## WF6 adsorbed on bare Al(111), coverage 0.91 per nm², intact
r²SCAN+rVV10 results
remark: partly dissociated, with a bond stretched by over 18%; at best metastable, as a reacted form is lower in r2SCAN+rVV10
change in surface work function due to the adsorbate: 0.95 eV
adsorbate spin magnetic moment from Hirshfeld partitioning (absolute value): 0.83 μB

## AlI₂ on Al-terminated θ-CuAl₂(001)
rev-vdW-DF2 results
work-function difference between the surface with and without the adsorbate, one adsorbate per 1.46 nm²: 0.26 eV
ω_max of the adsorbate (harmonic): 287 cm⁻¹

## RuCp2 adsorbed on bare Ti(0001), coverage 0.84 per nm², intact
r²SCAN+rVV10 results
remark: partly dissociated, with a bond stretched by over 18%; may include a change of the slab's magnetic state; the slab's magnetism is unchecked; the slab's magnetism is probably much exaggerated; at best metastable, as a reacted form is lower in r2SCAN+rVV10
change in surface work function due to the adsorbate: -0.87 eV
adsorbate spin magnetic moment from Hirshfeld partitioning (absolute value): 0.48 μB

## C₂H₅ adsorbed on the Si/Ti-terminated Ti₅Si₃(0001) surface
rev-vdW-DF2 results
remark: the program warned about an electronic state
work-function difference between the surface with and without the adsorbate, one adsorbate per 1.44 nm²: -0.34 eV
ω_max of the adsorbate (harmonic): 3033 cm⁻¹